Computed values

crystal  case  method  remark  change in standard Gibbs free energy at 25 °C [kJ/mol]
the aqueous conversion of [Hg(C3H3O4)(H2O)4]⁺ (distorted trigonal bipyramidal, singlet, ligand bound by 1 carboxyl O, protonated at carboxyl O) to [Hg(C3H3O4)(H2O)3]⁺ (tetrahedral, singlet, ligand bound by 1 carboxyl O, protonated at carboxyl O)  balanced by liquid water; ligand, in any protonation state: malonate  LC-ωPBE-D3(BJ)/SMD//B3LYP-D4 with no outer waters  not checked against measurements  -2.7
aqueous conversion of [Zr(C6H4NO2)(OH)3(H2O)] (distorted octahedral, singlet, ligand bound by 1 carboxyl O and 1 ring N) to [Zr(C6H4NO2)(OH)3(H2O)2] (octahedral, singlet, ligand bound by 1 carboxyl O)  balanced by liquid water; ligand, in any protonation state: picolinate  LC-ωPBE-D3(BJ)/SMD//B3LYP-D4 with no outer waters  not checked against measurements  33.0
aqueous conversion of [Ru(C6H4O2)2(OH)(H2O)]²⁻ (octahedral, doublet, ligand bound by 4 phenolic O) to [Ru(C6H4O2)2(OH)]²⁻ (square pyramidal, quartet, ligand bound by 4 phenolic O)  balanced by liquid water; ligand, in any protonation state: catecholate  PBE0-D3(BJ)/SMD//B3LYP-D4 with no outer waters  not checked against measurements  43.0
aqueous conversion of [Mg(C3H2O4)(OH)(H2O)3]⁻ (octahedral, singlet, ligand bound by 2 carboxyl O) to [Mg(C3H2O4)(OH)(H2O)4]⁻ (octahedral, singlet, ligand bound by 1 carboxyl O)  balanced by liquid water; ligand, in any protonation state: malonate  r2SCAN-D4/SMD//B3LYP-D4 with no outer waters  not checked against measurements  11.2
aqueous conversion of [Ag(C3H2O4)2]³⁻ (linear, singlet, ligand bound by 2 carboxyl O) to [Ag(C3H2O4)2]³⁻ (seesaw, singlet, ligand bound by 4 carboxyl O)  ligand, in any protonation state: malonate  r2SCAN-D4/SMD//B3LYP-D4 with no outer waters  not checked against measurements  5.6
aqueous conversion of [Sc(C6H5O7)(H2O)4] (distorted pentagonal bipyramidal, singlet, ligand bound by 1 alcohol O and 2 carboxyl O, protonated at carboxyl O) to [Sc(C6H5O7)(H2O)3] (octahedral, singlet, ligand bound by 1 alcohol O and 2 carboxyl O, protonated at carboxyl O)  balanced by liquid water; ligand, in any protonation state: citrate  r2SCAN-D4/SMD//B3LYP-D4 with no outer waters  not checked against measurements  4.3
the aqueous conversion of [Zr(H3SiO4)2(H2O)6]²⁺ (dodecahedral, singlet, ligand bound by 2 O, protonated at O ×6) to [Zr(H3SiO4)2(H2O)5]²⁺ (capped octahedral, singlet, ligand bound by 2 O, protonated at O ×6)  balanced by liquid water; ligand, in any protonation state: silicate  LC-ωPBE-D3(BJ)/SMD//B3LYP-D4 with no outer waters  not checked against measurements  -18.7
the aqueous conversion of [Bi(NH3)3(H2O)5]³⁺ (distorted dodecahedral, singlet) to [Bi(NH3)3(H2O)3]³⁺ (octahedral, singlet)  balanced by liquid water  ωB97M-V/SMD//B3LYP-D4 with no outer waters  not checked against measurements  -7.2
aqueous conversion of [WO3(C2H4NO2)(C2H5NO2)]⁻ (distorted octahedral, singlet, ligand bound by 1 amine N and 2 carboxyl O, protonated at amine N) to [WO2(C2H4NO2)(C2H5NO2)(OH)2]⁻ (octahedral, singlet, ligand bound by 1 amine N and 1 carboxyl O, protonated at amine N)  balanced by liquid water; ligand, in any protonation state: glycinate  ωB97M-V/SMD//B3LYP-D4 with no outer waters  not checked against measurements  16.1
the aqueous conversion of [Zr(C3H2O4)2(OH)(H2O)2]⁻ (pentagonal bipyramidal, singlet, ligand bound by 4 carboxyl O) to [Zr(C3H2O4)(C3H3O4)(OH)2]⁻ (octahedral, singlet, ligand bound by 4 carboxyl O, protonated at carboxyl O)  balanced by liquid water; ligand, in any protonation state: malonate  PBE0-D3(BJ)/SMD//B3LYP-D4 with no outer waters  not checked against measurements  13.2
aqueous conversion of [Zr(C2H5O2)(OH)(H2O)5]²⁺ (distorted capped octahedral, singlet, ligand bound by 1 alcohol O, protonated at alcohol O) to [Zr(C2H5O2)(OH)(H2O)6]²⁺ (dodecahedral, singlet, ligand bound by 1 alcohol O, protonated at alcohol O)  balanced by liquid water; ligand, in any protonation state: ethylene glycol  ωB97M-V/SMD//B3LYP-D4 with no outer waters  not checked against measurements  8.4
aqueous conversion of [Sr(C4H4O6)(OH)(H2O)5]⁻ (distorted pentagonal bipyramidal, singlet, ligand bound by 1 carboxyl O, protonated at alcohol O ×2) to [Sr(C4H4O6)(OH)(H2O)3]⁻ (capped trigonal prismatic, singlet, ligand bound by 2 alcohol OH and 1 carboxyl O, protonated at coordinated alcohol O ×2)  balanced by liquid water; ligand, in any protonation state: L-tartrate  ωB97M-V/SMD//B3LYP-D4 with no outer waters  not checked against measurements  -2.9
aqueous conversion of [RuO2(C2H3O2)(OH)(H2O)] (trigonal bipyramidal, triplet, ligand bound by 1 carboxyl O) to [RuO2(C2H3O2)(OH)(H2O)] (trigonal bipyramidal, singlet, ligand bound by 1 carboxyl O)  ligand, in any protonation state: acetate  ωB97M-V/SMD//B3LYP-D4 with 12 explicit outer waters and a learned potential's vibrations  not checked against measurements; unsure by about 10 kJ/mol  12.0
the aqueous conversion of [Cu(C5H10NO2S)(H2O)3]⁺ (octahedral, doublet, ligand bound by 1 amine N, 1 carboxyl O and 1 thioether S) to [Cu(C5H10NO2S)(H2O)2]⁺ (square pyramidal, doublet, ligand bound by 1 amine N, 1 carboxyl O and 1 thioether S)  balanced by liquid water; ligand, in any protonation state: L-methioninate  PBE0-D3(BJ)/SMD//B3LYP-D4 with no outer waters  not checked against measurements  -3.8
aqueous conversion of [Pd(C3H2O4)2]²⁻ (square planar, singlet, ligand bound by 4 carboxyl O) to [Pd(C3H2O4)2(H2O)]²⁻ (square planar, singlet, ligand bound by 3 carboxyl O)  balanced by liquid water; ligand, in any protonation state: malonate  PBE0-D3(BJ)/SMD//B3LYP-D4 with no outer waters  not checked against measurements  31.3
aqueous conversion of [Pb(C2HO4)(H2O)2]⁺ (distorted seesaw, singlet, ligand bound by 2 carboxyl O, protonated at carboxyl O) to [Pb(C2HO4)(H2O)3]⁺ (square pyramidal, singlet, ligand bound by 2 carboxyl O, protonated at carboxyl O)  balanced by liquid water; ligand, in any protonation state: oxalate  ωB97M-V/SMD//B3LYP-D4 with no outer waters  not checked against measurements  14.4